DFT results

- amorphous Ga-Zn oxide (Ga:Zn = 1:5), O atom (bonded to 1 Ga and 3 Zn; 2.80 Å from the defect) at an O vacancy (charge 0; the missing O was bonded to 1 Ga and 2 Zn; nearest metals Zn at 1.6 Å, Zn at 1.6 Å, Ga at 2.4 Å, Zn at 2.7 Å and Zn at 2.8 Å): r2SCAN (remark: not checked against measurements; a learned potential made the glass; with the core hole its sign may differ) initial-state oxygen 1s core-electron binding energy minus its mean value in the film without defects 0.40 eV, defect-induced initial-state shift in the O 1s binding energy of the same atom 0.23 eV
- amorphous InGaZnO4, O atom (bonded to 1 In and 2 Ga; 3.30 Å from the defect) at interstitial H (charge -1; as a hydroxyl; nearest metals Ga at 2.6 Å, Ga at 2.7 Å, In at 2.9 Å, Ga at 3.0 Å and Ga at 3.4 Å): r2SCAN (remark: not checked against measurements; a learned potential made the glass; metals trap two of the electrons, and in HSE06 such forms are almost never as stable as charge +1; includes a lasting rearrangement of the glass; without the cell's charged background, about 0.2 eV higher per unit of positive charge; with the core hole its sign may differ) initial-state oxygen 1s core-electron binding energy minus its mean value in the film without defects 0.19 eV, defect-induced initial-state shift in the O 1s binding energy of the same atom 0.15 eV
- amorphous In-Ga oxide (In:Ga = 1:5), O atom (bonded to 2 Ga; 3.19 Å from the defect) at interstitial H (charge -1; as a hydroxyl; nearest metals Ga at 2.3 Å, Ga at 2.5 Å, Ga at 2.6 Å, Ga at 2.7 Å and Ga at 2.7 Å): r2SCAN (remark: not checked against measurements; a learned potential made the glass; metals trap two of the electrons, and in HSE06 such forms are almost never as stable as charge +1; includes a lasting rearrangement of the glass; without the cell's charged background, about 0.2 eV higher per unit of positive charge; with the core hole its sign may differ) initial-state oxygen 1s core-electron binding energy minus its mean value in the film without defects -1.07 eV, defect-induced initial-state shift in the O 1s binding energy of the same atom -0.03 eV
- amorphous In-Ga-Zn-O (In:Ga:Zn = 5:1:6), O atom (bonded to 2 In and 2 Zn; 2.96 Å from the defect) at interstitial H (charge -1; as a hydroxyl; nearest metals Zn at 2.4 Å, Zn at 2.4 Å, Zn at 2.4 Å, Ga at 2.6 Å and In at 2.7 Å): r2SCAN (remark: not checked against measurements; a learned potential made the glass; it may ionize in a larger cell; metals trap two of the electrons, and in HSE06 such forms are almost never as stable as charge +1; includes a lasting rearrangement of the glass; without the cell's charged background, about 0.2 eV higher per unit of positive charge; with the core hole its sign may differ) initial-state oxygen 1s core-electron binding energy minus its mean value in the film without defects 0.04 eV, defect-induced initial-state shift in the O 1s binding energy of the same atom 0.00 eV
- amorphous In-Ga-O with In:Ga = 2:1, O atom (bonded to 3 In and 1 Ga; 3.94 Å from the defect) at an O vacancy with one H 2.6 Å away (charge -1; as H on metal; the missing O was bonded to 2 In and 1 Ga; the metals nearest to the vacant site are In at 1.4 Å, In at 1.9 Å, Ga at 2.2 Å, In at 3.4 Å and In at 3.4 Å): r2SCAN (remark: not checked against measurements; a learned potential made the glass; metals trap two of the electrons, and in HSE06 such forms are almost never as stable as charge +1; without the cell's charged background, about 0.2 eV higher per unit of positive charge; with the core hole its sign may differ) initial-state oxygen 1s core-electron binding energy minus its mean value in the film without defects 0.41 eV, defect-induced initial-state shift in the O 1s binding energy of the same atom -0.04 eV
- amorphous Ga-Zn-O with Ga:Zn = 1:1, O atom (bonded to 2 Ga and 1 Zn; 2.89 Å from the defect) at an O vacancy holding one H (charge +1; as H on metal; the missing O was bonded to 2 Ga and 1 Zn; nearest metals Ga at 1.8 Å, Zn at 2.1 Å, Ga at 2.8 Å, Zn at 2.9 Å and Ga at 3.2 Å): r2SCAN (remark: not checked against measurements; a learned potential made the glass; without the cell's charged background, about 0.2 eV higher per unit of positive charge; with the core hole its sign may differ) initial-state oxygen 1s core-electron binding energy minus its mean value in the film without defects -0.10 eV, defect-induced initial-state shift in the O 1s binding energy of the same atom 0.03 eV
- amorphous Ga-Zn-O with Ga:Zn = 2:1, O atom (bonded to 1 Ga and 3 Zn; 2.44 Å from the defect) at an O vacancy holding two H (charge +2; as one H on metal and a hydroxyl; the missing O was bonded to 2 Ga and 1 Zn; nearest metals Ga at 1.7 Å, Zn at 2.0 Å, Ga at 2.5 Å, Zn at 2.9 Å and Ga at 3.1 Å): r2SCAN (remark: not checked against measurements; a learned potential made the glass; includes a lasting rearrangement of the glass; without the cell's charged background, about 0.2 eV higher per unit of positive charge; with the core hole its sign may differ) initial-state oxygen 1s core-electron binding energy minus its mean value in the film without defects 0.44 eV, defect-induced initial-state shift in the O 1s binding energy of the same atom 0.38 eV
- amorphous In-Ga-Zn-O (In:Ga:Zn = 2:3:1), O atom (neighbours Ga at 1.84 Å (which has 4 O), In at 2.10 Å (5 O), In at 2.18 Å (6 O)), quenched sample no. 8, free of defects: r2SCAN (remark: not checked against measurements; a learned potential made the glass) initial-state oxygen 1s core-electron binding energy minus its mean value in the film without defects -0.38 eV
- amorphous In-Ga-Zn oxide (In:Ga:Zn = 3:2:1), O atom (bonded to 4 In; 3.67 Å from the defect) at interstitial H (charge -1; as a hydroxyl; nearest metals Ga at 2.3 Å, Zn at 2.6 Å, In at 2.7 Å, Ga at 2.7 Å and Ga at 3.0 Å): r2SCAN (remark: not checked against measurements; a learned potential made the glass; it may ionize in a larger cell; metals trap two of the electrons, and in HSE06 such forms are almost never as stable as charge +1; without the cell's charged background, about 0.2 eV higher per unit of positive charge; with the core hole its sign may differ) initial-state oxygen 1s core-electron binding energy minus its mean value in the film without defects -0.69 eV, defect-induced initial-state shift in the O 1s binding energy of the same atom -0.09 eV
- amorphous In-Zn-O with In:Zn = 1:3, O atom (bonded to 1 In and 3 Zn; 3.42 Å from the defect) at an O vacancy with one H 3.4 Å away (charge -1; as H on metal; the missing O was bonded to 4 Zn; the metals nearest to the vacant site are In at 1.8 Å, Zn at 1.9 Å, Zn at 1.9 Å, Zn at 2.7 Å and Zn at 3.1 Å): r2SCAN (remark: not checked against measurements; a learned potential made the glass; it may ionize in a larger cell; metals trap two of the electrons, and in HSE06 such forms are almost never as stable as charge +1; without the cell's charged background, about 0.2 eV higher per unit of positive charge; with the core hole its sign may differ) initial-state oxygen 1s core-electron binding energy minus its mean value in the film without defects -0.04 eV, defect-induced initial-state shift in the O 1s binding energy of the same atom 0.02 eV
- amorphous In-Ga-Zn-O (In:Ga:Zn = 1:4:1), O atom (bonded to 1 In, 1 Ga and 2 Zn; 3.90 Å from the defect) at an O vacancy (charge 0; the missing O was bonded to 1 In, 1 Ga and 1 Zn; nearest metals Ga at 1.5 Å, In at 1.8 Å, Zn at 2.5 Å, Ga at 3.3 Å and Ga at 3.5 Å): r2SCAN (remark: not checked against measurements; a learned potential made the glass; with the core hole its sign may differ) initial-state oxygen 1s core-electron binding energy minus its mean value in the film without defects 0.04 eV, defect-induced initial-state shift in the O 1s binding energy of the same atom -0.09 eV
- amorphous In-Ga-Zn-O (In:Ga:Zn = 1:2:1), O atom (bonded to 1 In, 1 Ga and 1 Zn; 3.17 Å from the defect) at an O vacancy (charge +2; the missing O was bonded to 2 Ga and 1 Zn; nearest metals Zn at 2.1 Å, Ga at 2.3 Å, Ga at 2.9 Å, Ga at 3.0 Å and Zn at 3.7 Å): r2SCAN (remark: not checked against measurements; a learned potential made the glass; without the cell's charged background, about 0.2 eV higher per unit of positive charge; with the core hole its sign may differ) initial-state oxygen 1s core-electron binding energy minus its mean value in the film without defects 0.33 eV, defect-induced initial-state shift in the O 1s binding energy of the same atom -0.11 eV